{"compound": "Ba2Mg3Ag", "space_group": "R-3m", "method": "SOGGA", "mean density of states in a window of roughly ±0.4 eV centred on EF [states/eV per atom]": 0.876}
{"compound": "AlY", "system": "(001)-oriented slab, about 11 Å thick, with gallium in place of the outermost aluminum", "method": "MGGAC", "mean density of states in a window of roughly ±0.2 eV centred on EF [states/eV per atom]": 0.673}
{"compound": "ZrTiIr2Co2Zn2", "space_group": "P-4m2", "system": "Ta substituting for Zr, 1 in 4", "method": "SevenNet-l3i5 (machine-learned potential)", "substitution energy E_sub [eV]": 0.12}
{"compound": "AsCrTe", "space_group": "#198", "method": "LDA", "net spin moment [Bohr magnetons per atom]": 1.00}
{"compound": "GaPt3Si4Sr2", "space_group": "#21", "method": "PBEsol", "mean density of states in a window of roughly ±0.4 eV centred on EF [states/eV per atom]": 0.371}
{"compound": "Ir3V", "space_group": "#221", "system": "hafnium dopant on a vanadium site (Hf(V)), on 1 of 8 sublattice sites", "method": "HSE06", "mean density of states in a window of roughly ±0.4 eV centred on EF [states/eV per atom]": 0.328}
{"compound": "Al5Co6Fe", "space_group": "#12", "system": "mercury dopant on an aluminum site (Hg(Al)) (site 3 of 3), on 1 of 15 sublattice sites", "method": "PBEsol", "substitution energy E_sub [eV]": 2.78}
{"compound": "Na2RbSe4Ta(100) surface", "space_group": "#121", "system": "t_film = 3.8 Å", "method": "PBEsol", "ionisation energy [eV]": 5.50}
{"compound": "D019 Ir3W", "method": "HSE06", "remark": "doubtful", "mean density of states in a window of roughly ±0.2 eV centred on EF [states/eV per atom]": 0.409}
{"compound": "HfN4NbZr2(11-20) surface", "space_group": "#166", "system": "t_film = 8.0 Å", "method": "r²SCAN+SOC", "calculated band gap [eV]": 0.00}
{"compound": "Al9Ga13In2N15P9", "space_group": "#8", "system": "intermediate defect pair", "method": "PBEsol", "mean density of states in a window of roughly ±0.4 eV centred on EF [states/eV per atom]": 0.077}
{"compound": "S4ScTa", "space_group": "#10", "method": "LDA", "remark": "doubtful: the gap is so narrow that the bands may be crossed or inverted", "calculated lowest direct bandgap [eV]": 0.133}
{"compound": "Ge4NbNi4W3", "space_group": "#6", "method": "r²SCAN", "cell length a [Å]": 6.247, "unit-cell parameter b [Å]": 3.627, "c-axis lattice parameter [Å]": 7.195, "mass density [g cm⁻³]": 11.92, "mean distance to the closest neighbouring atom [Å]": 2.425, "conventional unit-cell parameter β [°]": 90.92}
{"compound": "N2NbTa", "space_group": "#164", "method": "r²SCAN", "mean density of states in a window of roughly ±0.4 eV centred on EF [states/eV per atom]": 0.275}
{"compound": "Pd5SiSn", "space_group": "#123", "system": "neutral missing tin atom (v(Sn)), supercell size: 28 atoms, reference: pure elements", "method": "r²SCAN", "formation energy [eV]": 3.23}
{"compound": "CFeLa2Zn", "space_group": "#123", "system": "nickel dopant on a zinc site (Ni(Zn)), on 1 of 6 sublattice sites", "method": "HSE06", "remark": "doubtful", "total magnetic moment per cell [μ_B]": 12.16}
{"compound": "I2La2Pb", "space_group": "#164", "system": "two-dimensional (2D) nanosheet, 2 layers thick", "method": "HSE06+D3(BJ)", "electron affinity (EA) [eV]": 4.05}
{"compound": "Y2ScAlO6", "space_group": "P21/c", "method": "PBEsol", "average volume per atom [A^3/atom]": 11.1}
{"compound": "S4TiZr", "space_group": "#10", "system": "two-dimensional (2D) nanosheet, 2 layers thick", "method": "HSE06+D3", "electron affinity (EA) [eV]": 5.51}
{"compound": "Cu2GaY2", "space_group": "#71", "method": "PET-OMAD-S (machine-learned potential)", "average volume per atom [A^3/atom]": 18.9}
{"compound": "fergusonite NbO4Y", "system": "lanthanum dopant on a niobium site (La(Nb)), on 1 of 4 sublattice sites", "method": "TASK", "total magnetic moment per cell [μ_B]": 2, "largest single-site spin moment (m_max) [μ_B]": 0.459}
{"compound": "CuAu-type IrNb(101) surface", "system": "t_film = 4.6 Å", "method": "r²SCAN", "remark": "doubtful: the cells may differ in a second way, such as a distortion that only some of them made, so their differences needn't come from the stated change", "γ_surf [J m⁻²]": 2.23}
{"compound": "Mo8NbW3(010) surface", "space_group": "#65", "system": "t_film = 9.4 Å", "method": "vdW-DF", "mean density of states in a window of roughly ±0.2 eV centred on EF [states/eV per atom]": 0.755}
{"compound": "Br2CsFSn", "space_group": "#11", "method": "PET-MAD-S 1.6 (machine-learned potential)", "VRH shear modulus G [GPa]": 7.59, "E_Hill [GPa]": 19.59, "isotropic Poisson ratio (VRH)": 0.290, "vL (polycrystal) [km s⁻¹]": 2.385, "S-wave velocity of the polycrystalline material [km s⁻¹]": 1.297, "Debye characteristic temperature from elastic data [K]": 136.2}
{"compound": "MoSTe3W", "space_group": "#6", "system": "neutral missing sulfur atom (v(S)) (next to 2 Mo and 1 W), 24-atom simulation cell", "method": "r²SCAN+rVV10", "mean density of states in a window of roughly ±0.4 eV centred on EF [states/eV per atom]": 0.341}
{"compound": "Lu8CNO6", "space_group": "Fm-3m", "method": "MACE-MPA-0 (machine-learned potential)", "E_form [eV per atom]": -2.58}
{"compound": "Fe5NiPt4(110) surface", "space_group": "#47", "system": "t_film = 4.3 Å", "method": "r²SCAN", "mean density of states in a window of roughly ±0.2 eV centred on EF [states/eV per atom]": 0.777, "largest single-site spin moment (m_max) [μ_B]": 3.366}
{"compound": "CsK5S6", "space_group": "#38", "method": "PBEsol+D3", "remark": "doubtful: it includes the strain energy of another functional's geometry", "E_form [eV per atom]": -1.05}
{"compound": "BrCl3Ta", "space_group": "#12", "method": "rev-vdW-DF2", "VRH shear modulus G [GPa]": 9.57, "E_Hill [GPa]": 24.51, "maximum phonon frequency at Γ (simulation cell) [cm^-1]": 357.5, "isotropic Poisson ratio (VRH)": 0.281}
{"compound": "Zr4GaC", "space_group": "P4/mcc", "method": "PBEsol", "average volume per atom [A^3/atom]": 17.2}
{"compound": "Fe2CoGe", "space_group": "F-43m", "method": "PBEsol+DMFT", "maximum long-time d-shell magnetic moment in the paramagnetic phase [μ_B]": 2.490, "maximum equal-time d-shell moment [μ_B]": 2.706}
{"compound": "HfSSe3Sn", "space_group": "#6", "system": "two-dimensional (2D) nanosheet, 3 layers thick", "method": "rVV10", "work function Φ [eV]": 6.05}